DFT results

An O-vacancy complex (O_C–v_C) in diamond (carbon) (charge +1, spin 1/2, about Cs symmetry, nucleus: C with 4 C at 1.53 to 1.55 Å, 2.42 Å from the atom with the most spin, mean of 2 alike, the lower in isotropic coupling's size of 2 such) was studied in PBEsol on HSE06 geometries (remark: may be spin-contaminated), where its ¹³C Fermi contact term a equals 22.5 MHz, its ¹³C anisotropic hyperfine parameter b (A∥ = a + 2b) equals 3.63 MHz and its net spin within the atom's Voronoi cell equals 0.028 electrons.
Within HSE06 hybrid DFT, Mg on Si's site in 3C-SiC in F-43m (3C polytype, charge 0, spin 1, about C3v symmetry, nucleus: C with 4 Si at 1.88 to 1.89 Å, 2.92 Å from the atom with the most spin, mean of 3 alike) is found to have a ¹³C Fermi contact term a of 3.70 MHz, a ¹³C anisotropic hyperfine parameter b (A∥ = a + 2b) of 2.06 MHz, a net spin within the atom's Voronoi cell of 0.035 electrons, a s-projected spin magnetization within the atom's PAW sphere of 0.002 electrons and a PAW-sphere p spin population of the atom of 0.021 electrons.